Crystal	Space group	Case	Theory	Remark	Surface energy [J m⁻²]
rhombohedral HfTa2Nb2	R-3m, No. 166	(10-11)-oriented surface, thickness t = 11.7 Å	HSE06	doubtful: it includes the strain energy of another functional's geometry	2.6
trigonal Pt3Cu2	P-3m1, No. 164	(10-10)-oriented surface, thickness t = 9.4 Å	SevenNet-0 (machine-learned potential)	-	1.9
hexagonal BaCuBi	P-6m2, No. 187	(11-20)-oriented surface, thickness t = 11.6 Å	HISS	doubtful: it includes the strain energy of another functional's geometry	0.6
orthorhombic LaPdSn2	Cmcm, No. 63	(001)-oriented surface, thickness t = 6.9 Å	HSE06	doubtful: it includes the strain energy of another functional's geometry	0.9
cubic LiBa2RuO6	Fm-3m, No. 225	(110)-oriented surface, thickness t = 5.6 Å	PBEsol	-	0.6
monoclinic Ba2GeNAs	P2_1/m, No. 11	(010)-oriented surface, thickness t = 10.4 Å	optPBE-vdW	doubtful: it includes the strain energy of another functional's geometry	0.5
Sc4Bi2O	I4/mmm	(100) surface, 6.4 Å film	PBEsol	-	1.1
monoclinic TaNi5	C2/m, No. 12	(100)-oriented surface, thickness t = 15.2 Å	HSE12s	doubtful: it includes the strain energy of another functional's geometry	2.3